Relaxed structures from a DFT study of CH3O adsorbed on Ru(0001) precovered with 1.9 (MeCp) per nm²

They can include metastable forms and reference structures, such as a clean host or a free molecule. Learned potentials proposed many of the starting structures, and made any amorphous part.

A slab (C19H24ORu100), relaxed in rev-vdW-DF2 with the first 50 atoms held:
144
Lattice="13.5531 0 0 -6.7765 11.7373 0 0 0 22.5" pbc="T T F"
Ru 0 1.565 6
Ru 2.711 1.565 6
Ru 5.421 1.565 6
Ru 8.132 1.565 6
Ru 10.842 1.565 6
Ru -1.355 3.912 6
Ru 1.355 3.912 6
Ru 4.066 3.912 6
Ru 6.777 3.912 6
Ru 9.487 3.912 6
Ru -2.711 6.26 6
Ru 0 6.26 6
Ru 2.711 6.26 6
Ru 5.421 6.26 6
Ru 8.132 6.26 6
Ru -4.066 8.607 6
Ru -1.355 8.607 6
Ru 1.355 8.607 6
Ru 4.066 8.607 6
Ru 6.776 8.607 6
Ru -5.421 10.955 6
Ru -2.711 10.955 6
Ru 0 10.955 6
Ru 2.711 10.955 6
Ru 5.421 10.955 6
Ru 1.355 0.782 8.138
Ru 4.066 0.782 8.138
Ru 6.777 0.782 8.138
Ru 9.487 0.782 8.138
Ru 12.198 0.782 8.138
Ru 0 3.13 8.138
Ru 2.711 3.13 8.138
Ru 5.421 3.13 8.138
Ru 8.132 3.13 8.138
Ru 10.843 3.13 8.138
Ru -1.355 5.477 8.138
Ru 1.355 5.477 8.138
Ru 4.066 5.477 8.138
Ru 6.777 5.477 8.138
Ru 9.487 5.477 8.138
Ru -2.711 7.825 8.138
Ru 0 7.825 8.138
Ru 2.711 7.825 8.138
Ru 5.421 7.825 8.138
Ru 8.132 7.825 8.138
Ru -4.066 10.172 8.138
Ru -1.355 10.172 8.138
Ru 1.355 10.172 8.138
Ru 4.066 10.172 8.138
Ru 6.777 10.172 8.138
Ru 10.848 1.564 10.24
Ru 0.005 1.568 10.278
Ru 2.715 1.564 10.267
Ru 5.419 1.569 10.265
Ru 8.132 1.571 10.268
Ru -1.361 3.917 10.278
Ru 1.363 3.91 10.262
Ru 4.063 3.908 10.272
Ru 6.775 3.909 10.28
Ru 9.475 3.913 10.268
Ru -2.72 6.264 10.281
Ru -0.004 6.27 10.272
Ru 2.705 6.251 10.28
Ru 5.415 6.26 10.282
Ru 8.13 6.263 10.262
Ru -4.07 8.615 10.257
Ru -1.363 8.614 10.266
Ru 1.346 8.604 10.253
Ru 4.08 8.604 10.267
Ru 6.775 8.607 10.273
Ru -2.709 10.946 10.275
Ru -5.42 10.952 10.293
Ru 0.002 10.959 10.297
Ru 2.718 10.961 10.271
Ru 5.422 10.952 10.283
Ru 1.366 0.746 12.326
Ru 12.22 0.747 12.326
Ru 4.083 0.79 12.322
Ru 6.743 0.822 12.325
Ru -0.001 3.116 12.345
Ru 5.409 3.126 12.326
Ru -1.391 5.48 12.31
Ru 4.1 5.491 12.319
Ru 6.756 5.491 12.327
Ru 9.463 5.505 12.319
Ru 2.734 7.849 12.335
Ru 5.468 7.798 12.335
Ru 8.112 7.819 12.329
Ru -4.107 10.174 12.329
Ru 1.385 10.173 12.316
Ru 6.771 10.171 12.341
Ru 9.479 0.785 12.368
Ru 10.82 3.135 12.351
Ru 1.384 5.473 12.373
Ru -2.723 7.825 12.437
Ru -0.026 7.814 12.354
Ru 4.063 10.125 12.35
Ru -1.364 10.196 12.408
Ru 2.723 3.119 12.456
Ru 8.106 3.146 12.456
O 2.853 9.305 13.933
C 10.382 1.576 14.42
C 0.315 4.508 14.419
C 9.029 1.067 14.474
C 8.133 2.242 14.542
C 1.791 2.692 14.534
C 10.354 3.04 14.465
C 0.365 3.056 14.467
C 1.665 5.041 14.491
C -1.932 7.579 14.521
C -0.494 7.937 14.461
C -2.704 8.792 14.538
C -0.451 9.399 14.475
C 8.93 3.437 14.57
C 2.591 3.885 14.591
C -1.782 9.948 14.561
H 11.251 0.987 14.735
H -0.57 5.079 14.714
H 0.428 9.959 14.8
H 8.775 0.114 14.942
H 2.127 1.733 14.935
H 9.045 5.587 14.905
H -3.716 8.858 14.943
H 7.134 2.193 14.981
H -0.398 2.458 14.968
H 11.113 3.591 15.031
H 1.898 5.979 15.001
H -2.29 6.648 14.964
H 0.249 7.363 15.023
H -3.057 11.635 15.037
H 4.471 4.866 15.062
H 5.461 0.212 15.235
H 4.498 3.096 15.246
H 7.453 4.88 15.231
C 8.534 4.69 15.303
C 3.16 9.116 15.31
C 3.872 3.993 15.375
H 4.081 8.518 15.411
C -2.1 11.187 15.358
H 2.326 8.588 15.807
H 3.313 10.094 15.798
H 8.809 4.598 16.372
H -2.183 10.94 16.434
H 3.641 4.106 16.452

A slab (C19H24ORu100), relaxed in rev-vdW-DF2 with the first 50 atoms held:
144
Lattice="13.5531 0 0 -6.7765 11.7373 0 0 0 22.5" pbc="T T F"
Ru 0 1.565 6
Ru 2.711 1.565 6
Ru 5.421 1.565 6
Ru 8.132 1.565 6
Ru 10.842 1.565 6
Ru -1.355 3.912 6
Ru 1.355 3.912 6
Ru 4.066 3.912 6
Ru 6.777 3.912 6
Ru 9.487 3.912 6
Ru -2.711 6.26 6
Ru 0 6.26 6
Ru 2.711 6.26 6
Ru 5.421 6.26 6
Ru 8.132 6.26 6
Ru -4.066 8.607 6
Ru -1.355 8.607 6
Ru 1.355 8.607 6
Ru 4.066 8.607 6
Ru 6.776 8.607 6
Ru -5.421 10.955 6
Ru -2.711 10.955 6
Ru 0 10.955 6
Ru 2.711 10.955 6
Ru 5.421 10.955 6
Ru 1.355 0.782 8.138
Ru 4.066 0.782 8.138
Ru 6.777 0.782 8.138
Ru 9.487 0.782 8.138
Ru 12.198 0.782 8.138
Ru 0 3.13 8.138
Ru 2.711 3.13 8.138
Ru 5.421 3.13 8.138
Ru 8.132 3.13 8.138
Ru 10.843 3.13 8.138
Ru -1.355 5.477 8.138
Ru 1.355 5.477 8.138
Ru 4.066 5.477 8.138
Ru 6.777 5.477 8.138
Ru 9.487 5.477 8.138
Ru -2.711 7.825 8.138
Ru 0 7.825 8.138
Ru 2.711 7.825 8.138
Ru 5.421 7.825 8.138
Ru 8.132 7.825 8.138
Ru -4.066 10.172 8.138
Ru -1.355 10.172 8.138
Ru 1.355 10.172 8.138
Ru 4.066 10.172 8.138
Ru 6.777 10.172 8.138
Ru -0.004 1.566 10.295
Ru 2.711 1.575 10.271
Ru 5.424 1.571 10.277
Ru 8.137 1.568 10.262
Ru 10.836 1.565 10.275
Ru -1.355 3.914 10.272
Ru 1.35 3.912 10.256
Ru 4.072 3.917 10.28
Ru 6.78 3.913 10.281
Ru 9.481 3.91 10.276
Ru 8.133 6.25 10.255
Ru -2.715 6.26 10.283
Ru 0.002 6.252 10.271
Ru 2.713 6.265 10.261
Ru 5.428 6.264 10.287
Ru -4.071 8.604 10.284
Ru -1.361 8.604 10.283
Ru 1.356 8.606 10.275
Ru 4.064 8.61 10.281
Ru 6.78 8.609 10.264
Ru -5.434 10.94 10.276
Ru -2.703 10.949 10.261
Ru 0.002 10.951 10.264
Ru 2.705 10.955 10.274
Ru 5.418 10.963 10.266
Ru 4.044 0.748 12.336
Ru 1.335 0.765 12.313
Ru 6.753 0.777 12.345
Ru 12.188 0.804 12.328
Ru 10.862 3.141 12.316
Ru 5.423 3.157 12.327
Ru -1.405 5.495 12.331
Ru 4.098 5.473 12.338
Ru 6.786 5.457 12.331
Ru 9.513 5.478 12.328
Ru -2.688 7.814 12.334
Ru -0.012 7.846 12.329
Ru 5.401 7.817 12.346
Ru 2.684 7.851 12.325
Ru -1.33 10.121 12.324
Ru 1.354 10.116 12.335
Ru -4.016 10.213 12.334
Ru 4.047 10.19 12.331
Ru 9.501 0.8 12.386
Ru -0.005 3.129 12.445
Ru 2.71 3.132 12.357
Ru 1.357 5.507 12.359
Ru 8.144 7.821 12.408
Ru 6.765 10.167 12.412
Ru 8.137 3.14 12.454
O -3.79 11.602 13.993
C 8.15 0.341 14.435
C 2.509 4.521 14.409
C 6.901 1.086 14.464
C 9.262 1.267 14.507
C 7.268 2.511 14.527
C 0.803 2.916 14.544
C 2.268 3.095 14.48
C 0.195 4.218 14.518
C 1.248 5.255 14.494
C 7.071 7.359 14.475
C 5.706 7.898 14.488
C 8.007 8.452 14.523
H 3.792 10.191 14.543
C 8.698 2.638 14.592
C 5.828 9.351 14.574
C 7.215 9.702 14.553
H 3.463 4.977 14.709
H 1.438 11.027 14.734
H 7.303 6.347 14.816
H 6.587 3.27 14.922
H -0.798 4.432 14.919
H 6.01 0.698 14.958
H 10.191 1.022 15.026
H 0.338 2.039 14.996
H 2.967 2.402 14.951
H 4.889 7.374 14.992
H -4.55 8.373 14.959
H -5.969 10.636 14.98
H 10.467 3.787 15.084
H 0.188 7.038 15.124
H 1.956 7.195 15.142
C 4.744 10.219 15.133
H -2.307 10.704 15.154
H 5.068 11.266 15.208
H 8.952 4.69 15.258
C 1.125 6.497 15.339
C -3.242 11.286 15.265
C 9.411 3.699 15.388
H 3.749 0.476 15.826
H -3.96 10.684 15.849
H 4.457 9.851 16.137
H 1.136 6.236 16.416
H 9.387 3.441 16.465

A slab (C19H24ORu100), relaxed in rev-vdW-DF2 with the first 50 atoms held:
144
Lattice="13.5531 0 0 -6.7765 11.7373 0 0 0 22.5" pbc="T T F"
Ru 0 1.565 6
Ru 2.711 1.565 6
Ru 5.421 1.565 6
Ru 8.132 1.565 6
Ru 10.842 1.565 6
Ru -1.355 3.912 6
Ru 1.355 3.912 6
Ru 4.066 3.912 6
Ru 6.777 3.912 6
Ru 9.487 3.912 6
Ru -2.711 6.26 6
Ru 0 6.26 6
Ru 2.711 6.26 6
Ru 5.421 6.26 6
Ru 8.132 6.26 6
Ru -4.066 8.607 6
Ru -1.355 8.607 6
Ru 1.355 8.607 6
Ru 4.066 8.607 6
Ru 6.776 8.607 6
Ru -5.421 10.955 6
Ru -2.711 10.955 6
Ru 0 10.955 6
Ru 2.711 10.955 6
Ru 5.421 10.955 6
Ru 1.355 0.782 8.138
Ru 4.066 0.782 8.138
Ru 6.777 0.782 8.138
Ru 9.487 0.782 8.138
Ru 12.198 0.782 8.138
Ru 0 3.13 8.138
Ru 2.711 3.13 8.138
Ru 5.421 3.13 8.138
Ru 8.132 3.13 8.138
Ru 10.843 3.13 8.138
Ru -1.355 5.477 8.138
Ru 1.355 5.477 8.138
Ru 4.066 5.477 8.138
Ru 6.777 5.477 8.138
Ru 9.487 5.477 8.138
Ru -2.711 7.825 8.138
Ru 0 7.825 8.138
Ru 2.711 7.825 8.138
Ru 5.421 7.825 8.138
Ru 8.132 7.825 8.138
Ru -4.066 10.172 8.138
Ru -1.355 10.172 8.138
Ru 1.355 10.172 8.138
Ru 4.066 10.172 8.138
Ru 6.777 10.172 8.138
Ru 10.843 1.568 10.242
Ru 0.003 1.571 10.285
Ru 2.715 1.567 10.269
Ru 5.415 1.57 10.275
Ru 8.13 1.572 10.27
Ru -1.36 3.917 10.268
Ru 1.362 3.913 10.261
Ru 4.065 3.91 10.274
Ru 6.777 3.913 10.28
Ru 9.476 3.91 10.262
Ru -2.717 6.257 10.279
Ru -0.004 6.265 10.274
Ru 2.708 6.25 10.284
Ru 5.415 6.26 10.28
Ru 8.127 6.263 10.272
Ru -4.068 8.616 10.259
Ru -1.357 8.611 10.253
Ru 1.343 8.605 10.258
Ru 4.077 8.604 10.264
Ru 6.773 8.614 10.27
Ru -2.717 10.947 10.276
Ru -5.418 10.951 10.297
Ru 0.002 10.959 10.3
Ru 2.715 10.96 10.267
Ru 5.419 10.951 10.288
Ru 1.343 0.768 12.321
Ru 4.081 0.8 12.323
Ru 6.763 0.814 12.32
Ru 12.215 0.754 12.323
Ru 5.409 3.128 12.327
Ru 10.819 3.135 12.347
Ru -1.378 5.495 12.322
Ru 4.105 5.491 12.322
Ru 6.752 5.493 12.328
Ru 9.483 5.498 12.317
Ru -0.016 7.812 12.325
Ru 5.461 7.8 12.334
Ru 8.1 7.81 12.324
Ru 2.712 7.853 12.334
Ru 1.39 10.147 12.322
Ru 6.745 10.183 12.337
Ru 9.478 0.78 12.385
Ru -0.006 3.126 12.354
Ru 8.104 3.148 12.45
Ru 1.374 5.489 12.364
Ru -2.712 7.828 12.356
Ru 4.073 10.128 12.352
Ru -1.336 10.191 12.403
Ru 2.715 3.13 12.464
Ru -4.08 10.185 12.451
O 2.751 9.342 13.908
C 10.267 1.432 14.445
C 0.219 4.441 14.419
C 8.877 1.05 14.485
C 8.082 2.297 14.538
C 1.83 2.743 14.549
C 10.367 2.902 14.456
C 0.378 3.002 14.479
C 1.528 5.078 14.485
C -2.683 8.341 14.466
C -1.478 9.189 14.453
C -3.353 10.608 14.544
C -1.873 10.575 14.506
C 8.982 3.416 14.555
C 2.534 3.995 14.591
C -3.841 9.255 14.559
H -0.705 4.96 14.705
H 11.079 0.784 14.789
H 9.279 5.558 14.813
H 8.002 7.917 14.796
H -0.506 8.828 14.803
H 8.518 0.114 14.914
H -1.261 11.361 14.949
H 2.236 1.829 14.988
H -0.347 2.341 14.957
H 7.085 2.338 14.983
H 11.154 3.39 15.041
H 4.357 5.108 14.997
H 1.674 6.027 15.008
H -2.686 7.41 15.045
H -3.907 11.427 15.007
H 7.635 4.991 15.196
C 8.444 8.83 15.245
H 7.676 9.616 15.207
H 4.494 3.352 15.25
C 8.699 4.719 15.251
C 2.876 9.175 15.314
C 3.814 4.213 15.35
H 3.772 8.571 15.537
H 1.982 8.661 15.71
H 2.975 10.159 15.803
H 8.996 4.644 16.316
H -4.892 8.589 16.305
H 3.587 4.361 16.424

A slab (C19H24ORu100), relaxed in rev-vdW-DF2 with the first 50 atoms held:
144
Lattice="13.5531 0 0 -6.7765 11.7373 0 0 0 22.5" pbc="T T F"
Ru 0 1.565 6
Ru 2.711 1.565 6
Ru 5.421 1.565 6
Ru 8.132 1.565 6
Ru 10.842 1.565 6
Ru -1.355 3.912 6
Ru 1.355 3.912 6
Ru 4.066 3.912 6
Ru 6.777 3.912 6
Ru 9.487 3.912 6
Ru -2.711 6.26 6
Ru 0 6.26 6
Ru 2.711 6.26 6
Ru 5.421 6.26 6
Ru 8.132 6.26 6
Ru -4.066 8.607 6
Ru -1.355 8.607 6
Ru 1.355 8.607 6
Ru 4.066 8.607 6
Ru 6.776 8.607 6
Ru -5.421 10.955 6
Ru -2.711 10.955 6
Ru 0 10.955 6
Ru 2.711 10.955 6
Ru 5.421 10.955 6
Ru 1.355 0.782 8.138
Ru 4.066 0.782 8.138
Ru 6.777 0.782 8.138
Ru 9.487 0.782 8.138
Ru 12.198 0.782 8.138
Ru 0 3.13 8.138
Ru 2.711 3.13 8.138
Ru 5.421 3.13 8.138
Ru 8.132 3.13 8.138
Ru 10.843 3.13 8.138
Ru -1.355 5.477 8.138
Ru 1.355 5.477 8.138
Ru 4.066 5.477 8.138
Ru 6.777 5.477 8.138
Ru 9.487 5.477 8.138
Ru -2.711 7.825 8.138
Ru 0 7.825 8.138
Ru 2.711 7.825 8.138
Ru 5.421 7.825 8.138
Ru 8.132 7.825 8.138
Ru -4.066 10.172 8.138
Ru -1.355 10.172 8.138
Ru 1.355 10.172 8.138
Ru 4.066 10.172 8.138
Ru 6.777 10.172 8.138
Ru 0.002 6.254 10.245
Ru -0.001 1.561 10.258
Ru 2.7 1.562 10.291
Ru 5.429 1.559 10.29
Ru 8.139 1.566 10.274
Ru 10.854 1.565 10.287
Ru -1.361 3.916 10.277
Ru 1.364 3.915 10.268
Ru 4.067 3.907 10.276
Ru 6.775 3.914 10.264
Ru 9.485 3.914 10.277
Ru 2.717 6.248 10.288
Ru -2.711 6.255 10.288
Ru 5.417 6.259 10.259
Ru 8.133 6.263 10.273
Ru -4.061 8.61 10.283
Ru -1.353 8.61 10.277
Ru 1.344 8.616 10.288
Ru 4.074 8.604 10.27
Ru 6.783 8.604 10.275
Ru -2.709 10.948 10.264
Ru 5.425 10.944 10.258
Ru -5.423 10.95 10.274
Ru -0.005 10.958 10.259
Ru 2.713 10.956 10.263
Ru 4.051 0.793 12.318
Ru 9.505 0.802 12.332
Ru 2.727 3.142 12.322
Ru 5.399 3.104 12.326
Ru 8.152 3.138 12.324
Ru 10.798 3.159 12.326
Ru 1.338 5.48 12.34
Ru 9.522 5.468 12.335
Ru -2.766 7.833 12.329
Ru -0.008 7.774 12.331
Ru 2.725 7.842 12.304
Ru 8.173 7.854 12.345
Ru -4.058 10.145 12.331
Ru 6.777 10.149 12.332
Ru 4.065 10.162 12.315
Ru 1.37 0.776 12.373
Ru 6.778 0.803 12.39
Ru 12.175 0.768 12.376
Ru 0.004 3.097 12.409
Ru -1.355 5.484 12.358
Ru 4.067 5.47 12.434
Ru 6.802 5.456 12.354
Ru 5.405 7.84 12.386
Ru -1.365 10.175 12.439
Ru 1.371 10.164 12.351
O -0.01 6.22 13.896
C 7.8 0.004 14.425
C -0.089 0.328 14.432
C 6.496 6.92 14.427
C 6.428 0.452 14.516
C 1.151 1.1 14.501
C 12.317 1.212 14.49
C 0.727 2.522 14.508
C -0.706 2.589 14.519
C 5.121 5.033 14.495
C 6.535 5.459 14.486
C 4.266 6.188 14.544
C 5.128 7.39 14.505
C -0.329 9.834 14.507
C 1.082 10.274 14.474
C -1.192 10.977 14.554
H 8.647 0.623 14.747
H 7.354 7.528 14.74
H 6.648 11.018 14.755
H 1.375 3.303 14.912
H -1.285 3.425 14.916
H 4.824 4.05 14.873
H -0.619 8.859 14.899
H 11.386 0.936 14.988
H 6.136 1.383 15.005
H 3.279 6.184 15.009
H 4.859 8.315 15.018
H -2.18 10.959 15.007
H 7.602 3.664 15.067
H 2.197 8.516 15.079
H 3.12 10.032 15.144
H 3.211 1.187 15.159
H 8.569 5.149 15.162
C 7.56 4.737 15.324
C -0.064 6.198 15.318
C 2.125 9.59 15.323
H -4.309 11.303 15.252
C 2.279 0.642 15.389
H -0.007 5.159 15.68
H -1.013 6.646 15.659
H 0.783 6.771 15.732
H 7.315 4.825 16.401
H 1.89 9.686 16.401
H 2.033 0.816 16.454
